formula; space group; case; theory; calculated bandgap [eV]; experiment
ordered Hg0.75Cd0.25S; P-43m, #215; on the lattice of Hg3ZnS4; HSE06; 0.93; -
ordered Ge0.6Si0.4; R-3m, #166; +4.5% biaxial strain in the (0001) plane, other dimensions held; PBEsol; 0.00; Ge0.6Si0.4 (alloy, amorphous): optical gap 1.41 eV (film, hydrogenated alloy)
HfCdN2; R-3m, #166; on the lattice of ZnHfN2; HSE06; 1.67; -
Fr5CuO2S; P4/mmm; -; N12-SX; 1.67; -